Relaxed structures from a DFT study of a free-standing (-111) film of 6 cation layers cut from monoclinic (P21/c) ZrO2; bare, doped with 1 Sn for Zr per 44 Å² cell

They can include metastable forms, forms that only their symmetry keeps from distorting, and reference structures, such as a clean host or a free molecule. Many lattices were held, and may come from another functional. Learned potentials proposed many of the starting structures, and made any amorphous part.

A film (48 O, 1 Sn and 23 Zr atoms), relaxed in r2SCAN+rVV10:
72
Lattice="6.7597 0 0 3.2553 6.5656 0 0 0 32.3" pbc="T T F"
O 8.548 4.411 7
O 5.56 3.544 7.437
O 0.286 0.188 7.54
O 3.39 2.374 7.907
Zr 3.556 4.501 7.886
Zr 5.403 1.59 8.157
O 7.279 6.559 8.162
Zr 2.072 0.88 8.436
Zr 7.175 4.492 8.427
O 7.367 2.329 8.95
O 5.17 5.453 9.147
O 2.368 4.599 9.498
O 5.147 1.892 10.129
O 2.359 1.157 10.515
O 6.919 4.284 10.736
Zr 7.127 2.089 11.065
O 0.169 0.034 11.193
Zr 5.397 5.66 11.295
Zr 8.874 5.034 11.49
O 4.082 4.118 11.631
Zr 3.861 2.088 11.763
O 7.363 6.452 12.068
O 1.889 2.994 12.273
O 5.812 2.209 12.641
O 5.174 6.119 13.321
O 9.114 5.297 13.7
O 3.632 1.867 13.907
Zr 7.126 6.217 14.221
O 6.921 4.176 14.346
Zr 2.124 3.283 14.493
Zr 5.612 2.616 14.657
O 7.576 1.719 14.79
Zr 3.869 6.241 14.901
O 4.107 4.031 15.24
O 5.383 0.598 15.432
O 5.827 6.344 15.814
O 1.912 3.713 16.49
O 5.862 2.894 16.872
O 3.633 6.028 17.065
Zr 3.872 3.816 17.401
O 3.668 1.774 17.516
Zr 5.632 0.876 17.649
Zr 2.361 0.209 17.81
O 7.577 5.881 17.954
Zr 7.373 3.842 18.082
O 0.854 1.625 18.403
O 5.385 4.761 18.602
O 2.566 3.945 18.982
O 5.431 1.277 19.665
O 2.601 0.488 20.029
O 7.136 3.611 20.235
Zr 7.384 1.401 20.546
O 3.662 5.941 20.698
Zr 5.631 5.022 20.813
Zr 2.346 4.391 21.008
O 4.314 3.456 21.096
Zr 4.113 1.408 21.24
O 7.596 5.777 21.584
O 2.116 2.321 21.779
O 6.089 1.608 22.183
O 5.396 5.429 22.812
O 2.585 4.577 23.165
O 3.872 1.173 23.364
Sn 2.406 2.594 23.875
Zr 7.348 5.565 23.872
Zr 5.845 1.912 24.149
O 7.255 3.485 24.171
O 1.119 1.113 24.401
Zr 4.204 5.549 24.416
O 4.183 3.291 24.781
O 8.973 6.526 24.839
O 5.968 5.61 25.3

A film (48 O, 1 Sn and 23 Zr atoms), relaxed in r2SCAN+rVV10:
72
Lattice="6.7597 0 0 3.2553 6.5656 0 0 0 32.3" pbc="T T F"
O 8.532 4.398 7.013
O 5.546 3.527 7.449
O 0.271 0.169 7.553
O 3.375 2.351 7.904
Zr 3.542 4.481 7.898
Zr 5.389 1.571 8.168
O 7.269 6.541 8.192
Zr 2.057 0.863 8.448
Zr 7.16 4.472 8.441
O 7.352 2.311 8.961
O 5.154 5.435 9.158
O 2.357 4.568 9.512
O 5.131 1.885 10.138
O 2.343 1.143 10.526
O 6.904 4.267 10.747
Zr 7.111 2.074 11.077
O 0.152 0.017 11.193
Zr 5.38 5.644 11.304
Zr 8.858 5.019 11.501
O 4.069 4.104 11.653
Zr 3.845 2.073 11.772
O 7.346 6.437 12.076
O 1.873 2.978 12.284
O 5.797 2.184 12.652
O 5.155 6.118 13.329
O 9.096 5.287 13.709
O 3.615 1.855 13.917
Zr 7.108 6.205 14.232
O 6.902 4.163 14.342
Zr 2.106 3.271 14.502
Zr 5.594 2.607 14.665
O 7.56 1.71 14.813
Zr 3.852 6.23 14.909
O 4.088 4.021 15.243
O 5.366 0.586 15.44
O 5.812 6.32 15.825
O 1.892 3.723 16.496
O 5.839 2.893 16.876
O 3.614 6.018 17.073
Zr 3.852 3.81 17.407
O 3.646 1.765 17.5
Zr 5.614 0.869 17.649
Zr 2.338 0.208 17.82
O 7.562 5.879 17.986
Zr 7.35 3.834 18.086
O 0.831 1.623 18.395
O 5.364 4.755 18.61
O 2.55 3.914 18.995
O 5.409 1.314 19.657
O 2.573 0.501 20.035
O 7.113 3.61 20.233
Zr 7.35 1.41 20.556
O 3.629 5.935 20.634
Zr 5.605 5.028 20.809
Zr 2.323 4.406 21.002
Zr 4.098 1.415 21.232
O 4.295 3.479 21.157
O 7.564 5.768 21.566
O 2.101 2.358 21.78
O 6.071 1.562 22.165
O 5.333 5.562 22.786
O 2.552 4.63 23.219
O 3.817 1.164 23.316
Zr 2.415 2.615 23.838
Zr 7.314 5.613 23.847
O 7.182 3.527 24.016
Sn 5.849 1.975 24.154
Zr 4.185 5.624 24.404
O 1.096 1.181 24.469
O 4.272 3.278 24.704
O 5.65 0.041 24.84
O 5.942 5.649 25.287

A film (48 O, 1 Sn and 23 Zr atoms), relaxed in r2SCAN+rVV10:
72
Lattice="6.7597 0 0 3.2553 6.5656 0 0 0 32.3" pbc="T T F"
O 8.561 4.421 6.998
O 5.574 3.553 7.434
O 0.3 0.197 7.537
O 3.404 2.383 7.903
Zr 3.57 4.511 7.883
O 4.038 0.003 8.163
Zr 5.417 1.599 8.155
Zr 2.086 0.889 8.433
Zr 7.189 4.501 8.425
O 7.381 2.338 8.948
O 5.183 5.462 9.143
O 2.382 4.609 9.494
O 5.161 1.899 10.125
O 2.372 1.165 10.512
O 6.932 4.293 10.732
Zr 7.14 2.097 11.063
O 0.183 0.043 11.193
Zr 5.409 5.668 11.291
Zr 8.887 5.042 11.487
O 4.094 4.125 11.624
Zr 3.874 2.097 11.759
O 7.377 6.461 12.066
O 1.901 3.002 12.269
O 5.824 2.223 12.637
O 5.188 6.119 13.319
O 9.126 5.301 13.697
O 3.644 1.875 13.901
Zr 7.138 6.224 14.217
O 6.934 4.185 14.353
Zr 2.136 3.289 14.491
Zr 5.624 2.623 14.654
O 7.586 1.724 14.778
Zr 3.881 6.247 14.898
O 4.12 4.036 15.238
O 5.395 0.604 15.425
O 5.838 6.364 15.811
O 1.927 3.703 16.488
O 5.874 2.897 16.871
O 3.646 6.028 17.056
Zr 3.882 3.82 17.401
O 3.684 1.777 17.523
Zr 5.645 0.874 17.642
Zr 2.378 0.213 17.806
O 7.586 5.879 17.934
Zr 7.382 3.843 18.079
O 0.869 1.616 18.404
O 5.396 4.774 18.604
O 2.57 3.956 18.971
O 5.462 1.262 19.649
O 2.631 0.516 20.068
O 7.139 3.598 20.221
Zr 7.418 1.399 20.546
O 3.691 5.916 20.674
Zr 5.619 4.988 20.819
Zr 2.349 4.373 20.998
O 4.299 3.4 21.099
Sn 4.188 1.337 21.218
O 7.59 5.768 21.544
O 2.071 2.367 21.797
O 6.103 1.581 22.165
O 5.38 5.413 22.811
O 2.569 4.611 23.165
O 3.861 1.148 23.285
Zr 2.408 2.606 23.844
Zr 7.32 5.555 23.879
Zr 5.833 1.903 24.138
O 7.221 3.49 24.151
O 1.088 1.102 24.374
Zr 4.177 5.56 24.41
O 4.2 3.269 24.749
O 8.914 6.527 24.869
O 5.943 5.644 25.302

A film (48 O, 1 Sn and 23 Zr atoms), relaxed in r2SCAN+rVV10:
72
Lattice="6.7597 0 0 3.2553 6.5656 0 0 0 32.3" pbc="T T F"
O 8.562 4.39 7.002
O 5.575 3.522 7.439
O 0.3 0.165 7.542
O 3.404 2.35 7.904
Zr 3.571 4.478 7.887
Zr 5.417 1.567 8.158
O 7.295 6.537 8.167
Zr 2.086 0.858 8.437
Zr 7.189 4.469 8.429
O 7.382 2.307 8.951
O 5.184 5.431 9.148
O 2.384 4.573 9.499
O 5.162 1.871 10.13
O 2.374 1.136 10.516
O 6.934 4.261 10.737
Zr 7.142 2.067 11.066
O 0.185 0.011 11.189
Zr 5.412 5.638 11.295
Zr 8.889 5.013 11.491
O 4.099 4.096 11.636
Zr 3.877 2.065 11.764
O 7.379 6.43 12.069
O 1.905 2.971 12.275
O 5.828 2.182 12.643
O 5.189 6.103 13.321
O 9.131 5.276 13.701
O 3.648 1.847 13.908
Zr 7.141 6.195 14.225
O 6.936 4.154 14.338
Zr 2.14 3.263 14.492
Zr 5.627 2.596 14.658
O 7.593 1.7 14.796
Zr 3.887 6.222 14.902
O 4.122 4.011 15.242
O 5.399 0.575 15.432
O 5.845 6.315 15.818
O 1.923 3.705 16.487
O 5.884 2.872 16.868
O 3.65 6.021 17.068
Zr 3.886 3.798 17.402
O 3.68 1.757 17.498
Zr 5.645 0.857 17.645
Zr 2.369 0.196 17.821
O 7.59 5.871 17.976
Zr 7.387 3.827 18.076
O 0.868 1.615 18.43
O 5.401 4.739 18.6
O 2.578 3.935 18.975
O 5.434 1.301 19.657
O 2.62 0.481 20.018
O 7.146 3.579 20.248
Sn 7.348 1.441 20.549
O 3.679 5.967 20.668
Zr 5.63 5.025 20.814
Zr 2.36 4.414 20.996
O 4.301 3.466 21.12
Zr 4.101 1.392 21.22
O 7.583 5.769 21.556
O 2.107 2.308 21.752
O 6.091 1.592 22.17
O 5.381 5.439 22.808
O 2.565 4.586 23.143
O 3.882 1.159 23.335
Zr 2.41 2.597 23.851
Zr 7.326 5.554 23.87
Zr 5.848 1.892 24.136
O 7.224 3.488 24.147
O 1.096 1.106 24.384
Zr 4.185 5.539 24.412
O 4.192 3.295 24.754
O 8.942 6.5 24.855
O 5.953 5.64 25.298

A film (48 O, 1 Sn and 23 Zr atoms), relaxed in r2SCAN+rVV10:
72
Lattice="6.7597 0 0 3.2553 6.5656 0 0 0 32.3" pbc="T T F"
O 8.546 4.399 7.005
O 5.562 3.525 7.442
O 0.284 0.174 7.543
O 3.389 2.353 7.897
Zr 3.555 4.481 7.892
Zr 5.404 1.571 8.158
O 7.281 6.542 8.177
Zr 2.072 0.863 8.437
Zr 7.176 4.475 8.433
O 7.367 2.313 8.959
O 5.166 5.435 9.147
O 2.371 4.57 9.504
O 5.142 1.88 10.13
O 2.367 1.134 10.515
O 6.921 4.285 10.739
Zr 7.125 2.071 11.068
O 0.165 0.022 11.18
Zr 5.392 5.644 11.296
Zr 8.866 5.023 11.502
O 4.079 4.109 11.644
Zr 3.856 2.08 11.758
O 7.365 6.446 12.113
O 1.885 2.976 12.267
O 5.805 2.21 12.635
O 5.157 6.14 13.316
O 9.135 5.275 13.683
O 3.62 1.856 13.916
Sn 7.069 6.26 14.227
O 6.924 4.21 14.331
Zr 2.11 3.291 14.493
Zr 5.609 2.64 14.642
O 7.54 1.733 14.8
Zr 3.831 6.237 14.886
O 4.094 4.031 15.234
O 5.344 0.571 15.386
O 5.8 6.344 15.813
O 1.902 3.707 16.489
O 5.844 2.881 16.859
O 3.616 6.033 17.045
Zr 3.857 3.813 17.394
O 3.655 1.772 17.514
Zr 5.612 0.87 17.639
Zr 2.347 0.207 17.798
O 7.561 5.877 17.945
Zr 7.357 3.836 18.072
O 0.837 1.622 18.391
O 5.369 4.757 18.592
O 2.55 3.943 18.973
O 5.419 1.268 19.652
O 2.582 0.492 20.024
O 7.121 3.6 20.225
Zr 7.37 1.398 20.531
O 3.645 5.935 20.67
Zr 5.612 5.018 20.806
Zr 2.33 4.392 21.001
O 4.3 3.451 21.096
Zr 4.104 1.396 21.23
O 7.567 5.767 21.56
O 2.112 2.33 21.78
O 6.083 1.599 22.165
O 5.361 5.445 22.799
O 2.558 4.597 23.149
O 3.864 1.155 23.344
Zr 2.401 2.605 23.86
Zr 7.312 5.558 23.869
Zr 5.83 1.895 24.137
O 7.21 3.491 24.139
O 1.082 1.109 24.382
Zr 4.171 5.549 24.41
O 4.187 3.296 24.755
O 8.927 6.507 24.858
O 5.939 5.641 25.295
